crystal  symmetry  theory  result
NaSrLaF6  P3  r2SCAN  number of 5d electrons per lanthanum atom in filled states 0.9; occupied La 5d band centre relative to the VBM -1.78 eV; number of 4f electrons per lanthanum atom in filled states 0.2; occupied La 4f band centre relative to the VBM -1.07 eV; number of 2p electrons per fluorine atom in filled states 5.7; occupied F 2p band centre relative to the VBM -0.97 eV
C10H21Br2N3  P2_1, no. 4  r²SCAN+rVV10  number of 4p electrons per bromine atom in filled states 5.7; occupied Br 4p band centre relative to the VBM -0.24 eV
ScPoBr  Pmmn, no. 59  r²SCAN+rVV10  number of 3d electrons per scandium atom in filled states 1.6; occupied Sc 3d band centre relative to the VBM -3.06 eV; number of 6p electrons per polonium atom in filled states 4.6; occupied Po 6p band centre relative to the VBM -2.57 eV; number of 4p electrons per bromine atom in filled states 5.4; occupied Br 4p band centre relative to the VBM -4.17 eV
SrLa2MgRh  P4/mmm, no. 123  r2SCAN  number of 5d electrons per lanthanum atom in filled states 2.4; DOS-weighted average of E − E_F over occupied La 5d states -1.66 eV; number of 4f electrons per lanthanum atom in filled states 0.2; DOS-weighted average of E − E_F over occupied La 4f states -1.88 eV; number of 4d electrons per rhodium atom in filled states 8.4; DOS-weighted average of E − E_F over occupied Rh 4d states -2.94 eV